formula  space group  case  theory  remark  result  observed
HfTi3O8  C222  neutral Ti interstitial, 36-atom cell, from the pure elements  DFT (PBEsol)  -  formation energy -0.89 eV  -
WMoS3Se  Cm  -  PBE+D3(BJ)  -  mean spacing of neighbouring layers 6.114 angstrom  -
indium(III) antimonide-I (110)  -  film thickness 9.4 Å  DFT (LDA)  doubtful: it includes the strain energy of another functional's geometry  E_surf 0.50 J/m^2  -
ZrTaNbGa9  Cm  -  DFT (PBE)  -  mean density of states in a window of roughly ±0.4 eV centred on E_F 0.220 states/eV per atom  -
TiWO5  Pmn2_1  -  DFT (PBE)  -  length of lattice vector a 3.798 angstrom; b 3.925 angstrom; unit-cell edge length c 12.64 angstrom; density 5.492 g/cc; mean nearest-neighbor separation 1.806 angstrom; separation of the closest pair of atoms 1.688 angstrom  -
diamond cubic elemental silicon (111)  Fd-3m  9.4 Å film with H-terminated surfaces  DFT (r2SCAN)  -  EA 3.64 eV  -
WRh3  P63/mmc  neutral N interstitial, under +1% of biaxial strain in the (0001) plane, 24-atom cell, Rh-rich  DFT (PBE)  -  formation energy 1.61 eV  -
beta-silver bismuth diselenide  -  neutral bismuth vacancy, 28-atom supercell, referenced to the pure elements  PET-OMAD-S (machine-learned potential)  -  formation energy 1.58 eV  -
AlIn2GaO6  R3  -  DFT (PBEsol)  -  elastic stiffness constant C44 74.90 GPa; maximum zone-centre phonon frequency ω_max of the modelled cell 644.9 cm⁻¹; E_mix (ref. In3GaO6 and Al3GaO6, both R3) 46.34 meV per atom; ν_VRH 0.315; longitudinal wave velocity of the polycrystalline aggregate 6.867 km s⁻¹; transverse elastic wave velocity in the polycrystal 3.572 km s⁻¹  -
silver(I) selenide (010)  Cmcm  film thickness 11.6 Å  DFT (PBE)  -  EA 4.24 eV  -
CdZn3Te4  P3m1  neutral zinc vacancy (site 2 of 3), 32-atom simulation cell  PBEsol+D3(BJ)  doubtful: the moment doesn't fit the electron count, so bands are partly filled on this k-mesh  total magnetization of the cell 0.510 μB; maximum local spin moment 0.070 μB  -
titanium(II) selenide  P6_3/mmc  -  DFT (PBEsol)  -  length of lattice vector a 3.357 angstrom; unit-cell edge length c 6.754 angstrom; density 6.391 g/cc; mean nearest-neighbor separation 2.571 angstrom; separation of the closest pair of atoms 2.571 angstrom  a = 3.572, c = 6.205 Å (NiAs type)
lithium metaaluminate (001)  P4_12_12  film thickness 4.7 Å  LAK  doubtful: it includes the strain energy of another functional's geometry  E_surf 1.87 J/m^2  -
SnGeSb2SeTe4  Cm  -  DFT (r2SCAN)  -  density 5.839 g/cc; mean nearest-neighbor separation 2.819 angstrom; length of lattice vector a 13.69 angstrom; b 6.120 angstrom; unit-cell edge length c 9.736 angstrom; β (conventional cell) 134.4 deg  -
Be2Si2As3P  Pm  -  DFT (PBE)  -  mean density of states in a window of roughly ±0.4 eV centred on E_F 0.077 states/eV per atom  -
Na2MnCl4  Pbam  (010) surface, 6.0 Å film  SevenNet-0 (machine-learned potential)  -  E_surf 0.25 J/m^2  -
Mg6S3Te2Se (10-10)  P31m  film thickness 12.8 Å  DFT (PBE)  -  theoretical lowest direct bandgap 2.549 eV  -
CuRh2S4  I4_1/amd  neutral copper vacancy, 28-atom simulation cell  DFT (PBE)  doubtful  mean density of states in a window of roughly ±0.4 eV centred on E_F 0.604 states/eV per atom  -
RuIr (001)  Pmmn  film thickness 4.7 Å  rev-vdW-DF2  -  mean density of states in a window of roughly ±0.2 eV centred on E_F 2.072 states/eV per atom  -
ZnSiPAs (11-20)  R3m  film thickness 9.7 Å  DFT (PBEsol)  doubtful: it includes the strain energy of another functional's geometry  E_surf 0.52 J/m^2  -
L12-ordered Fe3Pt (111)  -  film thickness 6.4 Å  LDA (VWN)  -  theoretical E_gap 0.00 eV  -
Pb2TeSe  P4/mmm  -  GFN1-xTB (tight binding)  -  E_mix (ref. PbTe and PbSe, both Fm-3m) 39.53 meV per atom  -
Ni6In2BiSb  P2  neutral indium vacancy (site 1 of 2), 30-atom simulation cell  DFT (PBEsol)  -  average displacement of first-nearest-neighbor atoms away from the defect site 0.108 angstrom; maximum atomic displacement in the host lattice 0.745 angstrom  -
BiSbTe3  R3m  2D form, 2 layers thick  PBE0@PBE  doubtful  ionization energy 5.10 eV  -